Computed values

Cu(dmap)2 adsorbed on Al-terminated θ-CuAl2(001), dmap: 1-dimethylamino-2-propoxide
functional: RPBE//rev-vdW-DF2
remark: the same calculation in rev-vdW-DF2 missed its lab check
adsorption energy (negative if bound): -2.69 eV
formation energy (against Cu(s), CH4(g), H2O(g), NH3(g) and H2(g)): 10.41 eV

GeH4 on non-crystalline Al2O3 with 7.2 F per nm², molecular adsorbate, areal density 0.90 nm⁻²
functional: HSE06-D3//r²SCAN+rVV10
remark: not checked against measurements; one small patch, and a learned potential made the glass; the surface is metastable, as it has a lower form
adsorption energy (negative if bound): -0.54 eV

SiMe3(OH) adsorbed on hydroxylated anatase TiO2(001), with 4.7 terminal OH per nm², molecular adsorbate, areal density 0.78 nm⁻²
functional: ωB97M-V//r²SCAN+rVV10
remark: not checked against measurements; the real surface's reconstruction is left out
adsorption energy (negative if bound): -0.92 eV

bis(1-dimethylamino-2-methyl-2-propoxo)tin adsorbed on α-cristobalite SiO2(101) with 4.9 single silanols per nm², molecular adsorbate, areal density 0.61 nm⁻²
functional: r²SCAN+rVV10
remark: this method missed its lab check; partly dissociated, with a bond stretched by over 18%
adsorption energy (negative if bound): -1.44 eV

SiH2 adsorbed on bare TiN(100), coverage 0.86 per nm², intact
functional: r²SCAN+rVV10
remark: this method missed its lab check
adsorption energy (negative if bound): -3.09 eV

Ir(111) with adsorbed NHNH
functional: r²SCAN+rVV10//rev-vdW-DF2
remark: the same calculation in rev-vdW-DF2 missed its lab check
adsorption energy (negative if bound): -2.40 eV
formation energy (against NH3(g) and H2(g)): 1.18 eV

MoCp(CO)2(NO) adsorbed on Mo(110) precovered with 1.7 (Cp) per nm², cell cross-section 1.75 nm^2
functional: rev-vdW-DF2
remark: this method missed its lab check on clean surfaces; an adsorbed state may be short-lived; it may split as it lands
adsorption energy (negative if bound): -6.30 eV

Zr(NMe2)4 adsorbed on hydroxylated wurtzite ZnO(10-10), with 3.0 terminal OH, 3.0 bridging OH and 3.0 H2O per nm², coverage 0.75 per nm², intact
functional: r²SCAN+rVV10
remark: not checked against measurements; the gap nearly closes, so it's sensitive to the cell and method; at best metastable, as a reacted form is lower in r2SCAN+rVV10; a bond of the surface opens
adsorption energy (negative if bound): -1.49 eV

CoCp2 adsorbed on Si0.5Ge0.5(100)-(2×1), with one H on each dimer atom, molecular adsorbate, areal density 0.82 nm⁻²
functional: r²SCAN+rVV10
remark: not checked against measurements; the gap nearly closes, so it's sensitive to the cell and method; one random arrangement of the alloy
adsorption energy (negative if bound): -0.51 eV

pyridine adsorbed on bare Si(100), with buckled dimers (p(2×2)), coverage 0.85 per nm², intact
functional: RPBE-D3//r²SCAN+rVV10
remark: the same calculation in r2SCAN+rVV10 missed its lab check
adsorption energy (negative if bound): -1.63 eV

CH2 on hydroxylated monoclinic ZrO2(-111) with 4.5 bridging OH per nm², molecular adsorbate, areal density 0.75 nm⁻²
functional: HSE06-D3//r²SCAN+rVV10
remark: not checked against measurements
adsorption energy (negative if bound): -2.78 eV

adsorbed H2S on Ge(111):H with every surface Ge site bearing one H, molecular adsorbate, areal density 0.80 nm⁻²
functional: RPBE-D3//r²SCAN+rVV10
remark: not checked against measurements
adsorption energy (negative if bound): -0.15 eV

O3(ads) on O-precovered Ru(0001) with an O areal density of 9.8 × 10^14 cm⁻², cell cross-section 1.02 nm^2
functional: rev-vdW-DF2
remark: this method missed its lab check on clean surfaces; an adsorbed state may be short-lived; it may split as it lands
adsorption energy (negative if bound): -2.65 eV

CH3CH2CH3 surface species on tetragonal MoSi2(110) with Mo and Si in the outermost layer
functional: RPBE//rev-vdW-DF2
remark: the same calculation in rev-vdW-DF2 missed its lab check
adsorption energy (negative if bound): 0.14 eV
formation energy (against CH4(g) and H2(g)): 1.74 eV

C2H4 on the (0001) face of β-Si3N4 with surface densities of 6.0 nm⁻² F and 6.0 nm⁻² NH, molecular adsorbate, areal density 0.67 nm⁻²
functional: HSE06-D3//r²SCAN+rVV10
remark: not checked against measurements
adsorption energy (negative if bound): -0.29 eV

Ni(111) with adsorbed Al(CH3)3
functional: optB88-vdW//rev-vdW-DF2
remark: the same calculation in rev-vdW-DF2 missed its lab check; some starts fell apart, so it may be short-lived
adsorption energy (negative if bound): -1.45 eV
formation energy (against Al(s), CH4(g) and H2(g)): 0.37 eV

SiF2* on Si-terminated TiSi2(021) (C49 phase, cell with a < c < b)
functional: r²SCAN+rVV10//rev-vdW-DF2
remark: the same calculation in rev-vdW-DF2 missed its lab check
adsorption energy (negative if bound): -2.39 eV
formation energy (against HF(g), SiH4(g) and H2(g)): -3.25 eV

Si-terminated IrSi(011) slab (axes b < a < c) carrying adsorbed CHCCCH
functional: r²SCAN+rVV10//rev-vdW-DF2
remark: the same calculation in rev-vdW-DF2 missed its lab check
adsorption energy (negative if bound): -3.50 eV
formation energy (against CH4(g) and H2(g)): 6.23 eV